DFT results

formula; space group; case; theory; remark; surface energy [J/m²]
orthorhombic Ta3WMo8(001); Immm; 9.5 Å film; r²SCAN; -; 3.64
tetragonal Nb3Au(110); P4/mmm; 9.5 Å film; PBEsol; -; 2.13
tetragonal BaIr8P4(110); I4/m; 22.0 Å film; LDA; doubtful: it includes the strain energy of another functional's geometry; 2.51
CrIr5; P4/mmm; (110) surface, 5.7 Å film; r2SCAN+rVV10; -; 3.44
PbBiO2Cl; Cmcm; (110) surface, 10.2 Å film; LAK; doubtful: it includes the strain energy of another functional's geometry; 0.53
tetragonal Sr4Au2N(100); I4/mmm; 5.1 Å film; PBEsol; -; 0.49
Al4N2PAs; P3m1; (11-20) surface, 3.5 Å film; HSE06; doubtful: it includes the strain energy of another functional's geometry; 0.26
CoPd2; I4/mmm; (001) surface, 5.5 Å film; r²SCAN; -; 1.41